Computed values

Q: What does ωB97M-V//r2SCAN+rVV10 give for the reaction Si* + F* + CH4(g) → Si(CH3)* + HF(g) at a top Si atom (originally bonded to 3 O and 1 F) on amorphous SiO2 with 4.1×10¹⁴ F atoms/cm² (A = 1.45 nm² per surface cell) (remark: not checked against measurements; one patch of a glass that a learned potential made)?
A: The ligand-uptake reaction energy is 1.40 eV.